Compound	Space group	Theory	Volume per atom [Å³/atom]
B4N3P	Cm	GFN1-xTB (tight binding)	7.4
Mg2Sc6C	Fm-3m	DFT (LDA)	20.4